Calculations on Fe$_7$V$_6$ [R$\bar{3}$m, rhombohedral] with SevenNet-0 (machine-learned potential) yield a formation energy per atom of -0.23 eV per atom.
Calculations on HfIrSn [F-43m] with GGA-PBEsol yield a formation energy per atom of -0.69 eV per atom.